DFT (r2SCAN) predicts that interstitial H at the perfect 60° dislocation in C in Fd-3m (Burgers vector 1/2⟨110⟩, line along ⟨110⟩, glide plane (111), core structure: glide set, with a 5/7 ring and its core atoms paired along the line, one defect per 10.1 Å of line) has a distance from H to its nearest atom (at the core, charge 0) of 1.13 Å, a Löwdin charge of H (at the core, charge 0) of 0.17 e, a Hirshfeld moment of H (at the core, charge 0) of 0.04 μB, a distance of its best site from the core's centre (charge 0) of 1.3 Å and an excess Voronoi volume of its best site in the clean core (charge 0) of 13.0 %.